LiF(100)/Cu2CdSnTe4(001) was studied in r²SCAN+rVV10, where its W_sep equals 0.233 J/m², its shortest nearest-neighbour distance across the interface equals 2.72 Å and its interface dipole potential step ΔV equals -0.491 eV.